BaSrAl4S4Se4 [C222] by HSE (remark: doubtful: it includes the strain energy of another functional's geometry) → energy of mixing from BaAl2S2Se2 and SrAl2S2Se2 in the Cccm structure 1.897 meV/atom